Calculated properties

When H2 adsorbed on a full inhibitor layer of pyridine (bound by pyridine → C5H4N* + ½ H2; 5.2 per nm²) on bare c-TaN(100) (distorted) (cell footprint 1.54 nm²) is calculated with rev-vdW-DF2//r2SCAN+rVV10 (remark: r2SCAN+rVV10 missed its lab check on layers' densities and losses; its electronic state is in doubt; the ideal slab's distortion is peculiar to this cell), the adsorption energy of the intact molecule, negative when bound is -0.05 eV.
We ran transition-state theory on rev-vdW-DF2//r2SCAN+rVV10 on SiH3Cl adsorbed on 2×1 reconstruction of the Si0.5Ge0.5 (100) surface terminated with one chlorine per dimerized atom (surface cell area 1.22 nm², p = 10 Pa) (remark: not checked against measurements; one random arrangement of the alloy) and found that its log10 θeq of the intact molecule at 250 °C, neglecting reactions is -9.5.
We ran transition-state theory on r2SCAN+rVV10 on tricarbonyl(trimethylenemethane)ruthenium adsorbed on a full inhibitor layer of diethyl sulfide (bound by Et2S → C2H5S* + C2H5*; 2.2 per nm²), less one molecule per cell, on bare TiN(100) surface (surface cell area 1.78 nm², p = 10 Pa) (remark: not checked against measurements; with estimated vibrations) and found that its log10 θeq of the intact molecule at 250 °C, neglecting reactions is -4.2.
We ran r2SCAN+rVV10 on RuO4 adsorbed on a full inhibitor layer of (dimethylamino)dimethyl(octyl)silane (bound by SiMe2(nOct)(NMe2) → SiC12H28N* + ½ H2; 1.9 per nm²), less one molecule per cell, on clean Ru(0001) surface (cell footprint 1.57 nm²) (remark: the reference layer relaxed to a lower form) and found that its shortest O–Ru distance between the molecule and the surface (O in the molecule, Ru in the surface) is 1.92 angstrom, its precursor Ru height above the top non-hydrogen atom of the undisturbed layer is -2.8 angstrom and its q_Bader of the adsorbed molecule is -1.94 e.
When the reaction Ru(tmm)(CO)3 → RuC7H6O3* (in which the surface's O-H bond parts; Ru(tmm)(CO)3 = tricarbonyl(trimethylenemethane)ruthenium) at a full inhibitor layer of (dimethylamino)trimethylsilane (bound by SiMe3(NMe2) + H* → SiC3H9* + C2H7N; 3.1 per nm²), less one molecule per cell, on OH-terminated monoclinic HfO2(-111) (2.3 terminal and 2.3 bridging OH nm⁻²) (surface cell area 1.31 nm², p = 10 Pa) is calculated with transition-state theory on optB88-vdW//r2SCAN+rVV10 (remark: not checked against measurements; the product can fall back, so it assumes a further step that takes 1 s; the reference layer relaxed to a lower form; with estimated vibrations), the log10 of the site-normalized net reaction rate in s⁻¹ at 150 °C, with competing channels neglected is -11.7, the log10 of the site-normalized net reaction rate in s⁻¹ at 250 °C, with competing channels neglected is -12.4 and the log10 of the site-normalized net reaction rate in s⁻¹ at 350 °C, with competing channels neglected is -12.8.
When the reaction RuCpEt(CO)2 → Ru(C5H5)Et(CO)* + CO (RuCpEt(CO)2 = dicarbonyl(cyclopentadienyl)(ethyl)ruthenium) at a full inhibitor layer of acetic acid (bound by AcOH + OH* → C2H3O2* + H2O; 3.4 per nm²), less one molecule per cell, on amorphous SiO2 with 4.1 OH per nm² (1.45 nm² cell, gas at 10 Pa) is calculated with transition-state theory on HSE06-D3(BJ)//r2SCAN+rVV10 (remark: not checked against measurements; an unconfirmed saddle; one patch of a glass that a learned potential made; the slab has a lower form; with estimated vibrations), the log10 of the rate constant from the adsorbed state in s⁻¹ at 250 °C is -8.7.
We ran transition-state theory on optB88-vdW//r2SCAN+rVV10 on (2,4-dimethylpentadienyl)(ethylcyclopentadienyl)ruthenium adsorbed on a full inhibitor layer of aniline (bound by aniline → C6H6N* + ½ H2; 5.4 per nm²), less one molecule per cell, on clean Cu(111) surface (cell footprint 1.48 nm²) (remark: not checked against measurements; with estimated vibrations) and found that its base-10 logarithm of the rate constant for desorption of the intact molecule in s⁻¹ at 150 °C is 10.6 and its base-10 logarithm of the rate constant for desorption of the intact molecule in s⁻¹ at 250 °C is 12.2.
When the reaction MoO2Cl2 → MoO2Cl* + Cl* on Mo(110) with a (2×1) overlayer of 0.5 ML O in threefold hollow sites (cell footprint 1.12 nm²) is calculated with rev-vdW-DF2//r2SCAN+rVV10 (remark: r2SCAN+rVV10 missed its lab check on barriers; a bond of the adsorbed molecule is much longer than in the gas; a lower path may exist; its electronic state is in doubt; other bonds change too; the path was followed in a higher electronic state), the ΔE‡ (from the adsorbed state) is 0.43 eV.
When MoF6 adsorbed on a full inhibitor layer of butylphosphonic acid (bound by BuPO3H2 → PC4H10O3* + ½ H2; 5.4 per nm²) on clean W(110) surface (surface cell area 1.48 nm², p = 10 Pa) is calculated with transition-state theory on r2SCAN+rVV10 (remark: not checked against measurements; each molecule is taken to wait as the bound ion; the adsorbed precursor is ionized, so this holds only at about one per cell; with estimated vibrations), the log10 θeq of the intact molecule at 400 °C, neglecting reactions is 0.0.
We ran transition-state theory on optB88-vdW//r2SCAN+rVV10 on the reaction C2H5O* + H2O → EtOH + OH* at a full inhibitor layer of ethanol (bound by EtOH + OH* → C2H5O* + H2O; 4.5 per nm²) on hydroxylated m-ZrO2(-111) with 4.5 bridging OH/nm² (surface cell area 1.33 nm², p = 10 Pa) (remark: r2SCAN+rVV10 missed its lab check on layers' densities and losses; other bonds change too) and found that its Arrhenius desorption energy E_des of the gaseous product, T = 250 °C is 0.60 eV and its log10 of the desorption rate constant of the gaseous product in s⁻¹ at 250 °C is 12.1.
We ran transition-state theory on r2SCAN+rVV10 on the reaction Mo(NtBu)2(NMe2)* + H2 → MoH(NtBu)(NHtBu)(NMe2)* on β-Si3N4(0001) with 6.0 OH and 6.0 NH per nm², carrying the product of O-H* + Mo(NtBu)2(NMe2)2 → O-Mo(NtBu)2(NMe2)* + HNMe2 (surface cell area 1.50 nm², p = 10 Pa) (remark: not checked against measurements; a lower path may exist; the precursor's own reaction is doubtful; the product can fall back, so it assumes a further step that takes 1 s; the slab has a lower form; with estimated vibrations) and found that its log10 of the site-normalized net reaction rate in s⁻¹ at 150 °C, with competing channels neglected is -14.8, its log10 of the site-normalized net reaction rate in s⁻¹ at 250 °C, with competing channels neglected is -12.7, its log10 of the site-normalized net reaction rate in s⁻¹ at 350 °C, with competing channels neglected is -12.5 and its log10 of the site-normalized net reaction rate in s⁻¹ at 450 °C, with competing channels neglected is -12.4.
When the reaction O-[C6H11]* + Ru(EtCp)2 → O-Ru(EtCp)* + [C6H11]EtCp (Ru(EtCp)2 = bis(ethylcyclopentadienyl)ruthenium) at a full inhibitor layer of 3-hexyne (bound by hexyne + H* → C6H11*; 2.8 per nm²) on Cu2O(100) with 5.6 bridging OH per nm² (a model of copper's native oxide) (1.43 nm² cell) is calculated with optB88-vdW//r2SCAN+rVV10 (remark: not checked against measurements; from a constrained structure, not a true saddle), the ETS − E(separated reactants) is 4.12 eV and the ΔE‡ (from the adsorbed state) is 5.06 eV.
We ran ωB97M-V//r2SCAN+rVV10 on the reaction N-H* + Hf(NEtMe)4 → N-Hf(NEtMe)3* + HNEtMe (Hf(NEtMe)4 = tetrakis(ethylmethylamido)hafnium) on Si(100)-(2×1):NH2,H (one pair per dimer, NH2 confined to one side of the dimer row) (cell footprint 1.18 nm²) (remark: r2SCAN+rVV10 missed its lab check on barriers; crowded by its periodic images) and found that its ΔE‡ (from the adsorbed state) is 0.41 eV and its ETS − E(separated reactants) is -0.71 eV.
When the reaction C6H6N* + H* → aniline at a full inhibitor layer of aniline (bound by aniline + OH* → C6H6N* + H2O; 3.3 per nm²) on hydroxylated hexagonal La2O3(0001) (10.0 OH/nm²) (cell footprint 1.20 nm²) is calculated with transition-state theory on ωB97M-V//r2SCAN+rVV10 (remark: r2SCAN+rVV10 missed its lab check on layers' densities and losses; the slab has a lower form; the surface has many forms, and lower ones may exist), the Arrhenius activation energy of the forward reaction at 250 °C is 0.82 eV, the base-10 logarithm of the forward rate constant in s⁻¹ at 250 °C is 5.4 and the log10 of the backward rate constant (s⁻¹) at 250 °C is 11.1.
We ran r2SCAN+rVV10 on HfCl4 adsorbed on a full inhibitor layer of (dimethylamino)trimethylsilane (bound by SiMe3(NMe2) → SiC5H14N* + H*; 2.7 per nm²) on clean CoSi2(111) whose top three atomic planes are Si, Co and Si, in that order (cell footprint 1.10 nm²) and found that its shortest distance from the molecule's Hf to an inhibitor's H is 2.90 angstrom, its precursor Hf height above the top non-hydrogen atom of the undisturbed layer is 2.3 angstrom and its q_Bader of the adsorbed molecule is 0.00 e.
When the reaction Si(nPr)(OMe)3 → Si(nPr)(OMe)2* + OMe* (Si(nPr)(OMe)3 = trimethoxy(propyl)silane) on amorphous WO3, OH coverage 4.1 nm⁻² (native WOx model) (surface cell area 1.46 nm², p = 10 Pa) is calculated with transition-state theory on ωB97M-V//r2SCAN+rVV10 (remark: r2SCAN+rVV10 missed its lab check on sticking probabilities; a higher saddle may lie on the way; an unconfirmed saddle; from a constrained structure, not a true saddle; one patch of a glass that a learned potential made; with estimated vibrations), the log10 of the rate constant from the adsorbed state in s⁻¹ at 250 °C is 0.6.
When tricarbonyl(2,3-dimethylbutadiene)ruthenium adsorbed on Al2O3 (amorphous, bare surface) (surface cell area 1.11 nm², p = 10 Pa) is calculated with transition-state theory on r2SCAN+rVV10 (remark: one patch of a glass that a learned potential made), the log10 θeq of the intact molecule at 250 °C, neglecting reactions is -4.3.
When the reaction Mo(cht)(CO)2* + H2 → MoH(cht)(CO)2* + H* (with that H on an atom that held the fragment) on amorphous MoO3 with 4.1 OH per nm² (a model of molybdenum's native oxide), carrying the product of Mo(cht)(CO)3 → Mo(cht)(CO)2* + CO (1.46 nm² cell) is calculated with rev-vdW-DF2//r2SCAN+rVV10 (remark: not checked against measurements; one patch of a glass that a learned potential made; the precursor's own reaction is doubtful; the reference surface relaxed to a lower form; the surface rearranged as it relaxed), the final-state energy with products adsorbed, relative to reactants at infinite separation is 0.03 eV.